crystal & system & functional & remark & activation barrier from the separately adsorbed reactants [eV] \\
\hline
Ni(tmeda)Cl2(ads) + AlH2(ads) → Ni(tmeda)Cl(ads) + AlH2Cl(ads) on NiAl(100) with Al termination & tmeda: tetramethylethylenediamine & optB88-vdW//rev-vdW-DF2 & the same calculation in rev-vdW-DF2 missed its lab check; the barrier may be too low, as DFT didn't follow the whole path; the barrier may be far too high, as the path may not begin at the reactant's lowest pose & 0.87 \\
reaction Ti(N(CH3)2)3(Cp)* + H* → Ti(N(CH3)2)2(Cp)* + HN(CH3)2* on Si-terminated C54-TiSi2(111) precovered with 13.2 H per nm² & 1.82 nm² of surface per periodic cell & RPBE//rev-vdW-DF2 & the surface itself rearranges; the layer rearranges into a lower form than its reference; the layer has a lower arrangement that the search missed; the barrier may be too high, as the path starts above the reactants' lowest state; the layer rearranges into a higher form than its reference, and a lower one may exist; the search may have missed a lower arrangement of the layer; may include a further rebuilding of the surface; the barrier may be too low, as DFT didn't follow the whole path; a lower path may have been missed; DFT didn't follow the whole path & 3.39 \\
Ta(CH3O)2(NH2)* + H* → Ta(CH3O)(NH2)* + CH3OH* on the N-terminated ε-TaN(10-11) surface & - & r2SCAN+rVV10//rev-vdW-DF2 & the same calculation in rev-vdW-DF2 missed its lab check; probably too high; only an estimate, as no saddle converged & 1.72 \\
reaction Ru(Me-amd)2(CO)2* + H* → Ru(Me-amd)(CO)2* + HMe-amd* on Ru(0001) precovered with 10.1 H per nm² & 1.59 nm² cell, HMe-amd: N,N'-dimethylacetamidine, Me-amd: N,N'-dimethylacetamidinate & rev-vdW-DF2 & this method missed its lab check on clean surfaces' barriers; the search may have missed a lower arrangement of the layer; the barrier may be too low, as DFT didn't follow the whole path & 1.40 \\
elementary step Ir(cod)(ads) + O(ads) → Ir(cyclo[CCH2CH2CHCHCH2CH2CH])(ads) + OH(ads) on Ir(100) & cod: 1,5-cyclooctadiene & r2SCAN+rVV10//rev-vdW-DF2 & the same calculation in rev-vdW-DF2 missed its lab check & 0.74 \\
the reaction AlCl2* + CuI* → AlCl2I* + Cu* on Al/Cu-terminated θ-CuAl2(101) & - & rev-vdW-DF2 & this method missed its lab check; the saddle is only one stage's, and another may be higher; DFT didn't follow the whole path & 0.18 \\
reaction HfCp2Cl2* + SiI3* → HfCp2Cl* + SiClI3* on Si-terminated HfSi(210) (axes b < c < a) & - & rev-vdW-DF2 & this method missed its lab check; an adsorbate has partly split; only an estimate, as no saddle converged & 1.56 \\
the reaction Rh(CH2CHCHCH2)(Cp)* + O* → Rh(cyclo[CCHCHCHCH])(CH2CHCHCH2)* + OH* on Rh(100) & - & rev-vdW-DF2 & this method missed its lab check; an adsorbate's ring lies on the surface, and has nearly left its metal; a lower path, on which other bonds change too, may exist & 1.66 \\